[HSE06 on r2SCAN geometries] InGaZnO₄ quenched into the amorphous state at 270 K ps⁻¹, Ga atom (neighbours O at 1.84, 1.85, 1.87 and 1.88 Å; nearest metal Ga at 3.07 Å; 3.31 Å from the defect) at an O vacancy (charge +1; the missing O was bonded to 2 In and 1 Ga; nearest metals In at 1.1 Å, In at 2.4 Å, Ga at 2.9 Å, Ga at 3.3 Å and Zn at 3.7 Å) (remark: not checked against measurements; a learned potential made the glass; the structure isn't a minimum in HSE06; this method's Ga and In couplings were 30 to 70% too small in two measured radicals; the isotropic part lacks core polarization; this form is never the stable one in HSE06): ⁶⁹Ga Fermi-contact hyperfine constant = 42.6 MHz, smallest-magnitude principal value of the ⁶⁹Ga hyperfine tensor = 41.4 MHz, intermediate-magnitude ⁶⁹Ga A-tensor principal component = 42.4 MHz, ⁶⁹Ga hyperfine tensor eigenvalue of greatest magnitude = 44.2 MHz
[HSE06 on r2SCAN geometries] amorphous Ga₂O₃ (a-Ga₂O₃), metal with the most spin at interstitial H (charge 0; with a neutral H atom or a hole on O) (remark: not checked against measurements; a learned potential made the glass; this method's Ga and In couplings were 30 to 70% too small in two measured radicals; the isotropic part lacks core polarization; such forms are almost never the stable ones; some sites aren't minima in HSE06; some sites ionize in HSE06): isotropic ⁶⁹Ga hyperfine coupling (mean over 7 sites where that is Ga) = -65.0 MHz, isotropic ⁶⁹Ga hyperfine coupling (lowest of 7 sites where that is Ga) = -225 MHz, isotropic ⁶⁹Ga hyperfine coupling (highest of 7 sites where that is Ga) = 133 MHz, scatter (1σ) of the isotropic ⁶⁹Ga hyperfine coupling (over 7 sites where that is Ga) = 127 MHz
[DFT-r2SCAN] a-Ga-Zn-O (cation ratio Ga:Zn = 5:1), Ga atom (neighbours O at 1.88, 1.89, 1.89 and 1.89 Å; nearest metal Ga at 2.99 Å; 1.97 Å from the defect) at an O vacancy (charge +1; the missing O was bonded to 3 Ga; nearest metals Ga at 1.8 Å, Ga at 2.0 Å, Ga at 2.3 Å, Ga at 3.2 Å and Ga at 3.7 Å) (remark: not checked against measurements; a learned potential made the glass; this method's Ga and In couplings were 30 to 70% too small in two measured radicals; the isotropic part lacks core polarization; this form is never the stable one in HSE06): ⁶⁹Ga Fermi-contact hyperfine constant = 266 MHz, smallest-magnitude principal value of the ⁶⁹Ga hyperfine tensor = 254 MHz, intermediate-magnitude ⁶⁹Ga A-tensor principal component = 255 MHz, ⁶⁹Ga hyperfine tensor eigenvalue of greatest magnitude = 290 MHz
[DFT-r2SCAN] a-InGaZnO (In:Ga:Zn = 1:4:1), Ga atom (neighbours O at 1.86, 1.86, 1.86 and 2.02 Å; nearest metal Zn at 2.75 Å; 1.96 Å from the defect) at an O vacancy (charge +1; the missing O was bonded to 3 Ga and 1 Zn; nearest metals Ga at 1.7 Å, Ga at 2.0 Å, Ga at 2.4 Å, Zn at 2.6 Å and Ga at 3.6 Å) (remark: not checked against measurements; a learned potential made the glass; this method's Ga and In couplings were 30 to 70% too small in two measured radicals; the isotropic part lacks core polarization; this form is never the stable one in HSE06): ⁶⁹Ga Fermi-contact hyperfine constant = 307 MHz, smallest-magnitude principal value of the ⁶⁹Ga hyperfine tensor = 285 MHz, intermediate-magnitude ⁶⁹Ga A-tensor principal component = 287 MHz, ⁶⁹Ga hyperfine tensor eigenvalue of greatest magnitude = 349 MHz
[LAK on r2SCAN geometries] a-In-Ga-O (cation ratio In:Ga = 1:5), Ga atom (neighbours O at 1.90, 1.91, 1.99, 2.00 and 2.07 Å; nearest metal Ga at 3.05 Å; 4.89 Å from the defect) at an O vacancy (charge +1; the missing O was bonded to 3 Ga; nearest metals Ga at 1.2 Å, Ga at 1.8 Å, Ga at 3.3 Å, Ga at 3.6 Å and Ga at 3.6 Å) (remark: not checked against measurements; a learned potential made the glass; the isotropic part lacks core polarization; this form is never the stable one in HSE06): ⁶⁹Ga Fermi-contact hyperfine constant = 88.0 MHz, smallest-magnitude principal value of the ⁶⁹Ga hyperfine tensor = 86.0 MHz, intermediate-magnitude ⁶⁹Ga A-tensor principal component = 86.0 MHz, ⁶⁹Ga hyperfine tensor eigenvalue of greatest magnitude = 93.0 MHz
[HSE06 on r2SCAN geometries] amorphous Ga-Zn oxide (Ga:Zn = 1:1), Ga atom (neighbours O at 1.82, 1.84, 1.85 and 1.89 Å; nearest metal Ga at 3.10 Å; 4.08 Å from the defect) at interstitial H (charge 0; as H on metal; nearest metals Zn at 1.7 Å, Zn at 1.9 Å, Ga at 3.1 Å, Zn at 3.4 Å and Ga at 3.6 Å) (remark: a learned potential made the glass; the structure isn't a minimum in HSE06; this method's Ga and In couplings were 30 to 70% too small in two measured radicals; the isotropic part lacks core polarization; this form is never the stable one in HSE06): ⁶⁹Ga Fermi-contact hyperfine constant = -13.8 MHz, smallest-magnitude principal value of the ⁶⁹Ga hyperfine tensor = -12.3 MHz, intermediate-magnitude ⁶⁹Ga A-tensor principal component = -14.2 MHz, ⁶⁹Ga hyperfine tensor eigenvalue of greatest magnitude = -14.8 MHz